Computed values

* WTiO4 (Pmc21): optB88-vdW density of states within about 0.4 eV of the Fermi level 0.477 states/eV per atom
* tetragonal ordered Sr0.5Ca0.5IrSi (P4mm): r²SCAN+rVV10 density of states within about 0.4 eV of the Fermi level 0.441 states/eV per atom
* orthorhombic La3Rh2In2Ga (Amm2): r2SCAN meta-GGA density of states within about 0.4 eV of the Fermi level 0.714 states/eV per atom, shear modulus (Hill average) 20.84 GPa, Young's modulus (Hill average) 56.16 GPa, highest zone-centre vibration of the computed cell 165.4 cm⁻¹, Poisson's ratio (Hill average) 0.347, longitudinal speed of sound in a polycrystal 3.414 km/s
* cubic ordered Hf0.5Zr0.5V2 (F-43m), Ta(Hf) defect, 1 in 4: DFT (PBEsol) density of states within about 0.4 eV of the Fermi level 1.768 states/eV per atom